Simulation summary

formula, space group, system, method, remark, formation energy [eV]
GeSiO4, "P21/c, #14", "neutral silicon-on-germanium antisite, pure-element reservoirs, 36-atom supercell", r²SCAN, doubtful: it includes the strain energy of another functional's geometry, -2.97
Pb2Ge5Si5, "P3m1, #156", "neutral germanium vacancy defect (site 5 of 5), pure-element reservoirs, 36-atom supercell", GGA-PBEsol, -, 2.20
YScTa2O8, "P2, #3", "neutral scandium self-interstitial, pure-element reservoirs, 24-atom supercell", GGA-PBEsol, -, 2.40
Ti3AlO6, R3, "neutral Ti vacancy (site 3 of 3), 40-atom cell, from the pure elements", SevenNet-l3i5 (machine-learned potential), -, 1.77
C1b MnPtSb, -, "neutral antimony-on-platinum antisite, pure-element reservoirs, 24-atom supercell", GGA-PBEsol, -, 3.86
Be3CdS2Te2, "R3m, #160", "neutral cadmium vacancy defect, pure-element reservoirs, 32-atom supercell", r2SCAN+D3(BJ), doubtful: it includes the strain energy of another functional's geometry, 2.92
SnSSe, "R3m, #160", "neutral tin vacancy defect (site 2 of 2), pure-element reservoirs, 24-atom supercell", DFT-LDA, -, 5.04
SiAl7, P4/mmm, "neutral Al-on-Si antisite, 32-atom cell, Si-rich", PET-MAD-S 1.6 (machine-learned potential), -, -0.71
Ti2S3Se, "P3m1, #156", "neutral titanium vacancy defect (next to 6 S), pure-element reservoirs, 24-atom supercell", DFT-LDA, -, 5.73
Ge5C, "P-1, #2", "neutral germanium vacancy defect (site 2 of 5), 24-atom simulation cell, Ge-rich chemical potentials", WC, doubtful: it includes the strain energy of another functional's geometry, 2.51
SiC7, "P-42m, #111", "neutral silicon vacancy defect, (001) biaxial strain ε = +0.8%, 32-atom cell, C-rich limit", GGA-PBE, -, 7.83
NaSi2, "P4132, #213", "neutral sodium vacancy defect, 24-atom simulation cell, Na-rich chemical potentials", AM05, doubtful: it includes the strain energy of another functional's geometry, 1.75